Calculated properties

According to r2SCAN with HSE06 band edges, Co substituting for Y (Co_Y) in YAG (Al5Y3O12) (best-case growth conditions for incorporation, μ_Co = -1.77 eV and μ_Y = -8.43 eV with the elemental standard states as zero) (remark: an unsure finite-size correction; not checked against measurements) has a defect formation energy ΔHD,q (q = -3, EF = EV) of 17.04 eV.
According to r2SCAN with HSE06 band edges, the Pt interstitial (Pt_i) in monoclinic tungsten oxide WO3 (P2_1/c, no. 14) (at the chemical-potential limit giving the lowest formation energy, Δμ(Pt) = 0 eV (elemental reference)) (remark: a lower state may be missing; an unsure finite-size correction; not checked against measurements) has a defect formation energy ΔHD,q (q = +6, EF = EV) of -7.51 eV and a defect formation energy ΔHD,q (q = +5, EF = EV) of -7.05 eV.